DFT results

rhombohedral Mg5STe4 [R3m, no. 160]
functional: HSE06
computed band gap: 2.7 eV

monoclinic Cu2In2Te3S [C2, no. 5]
functional: HSE06
computed band gap: 1.0 eV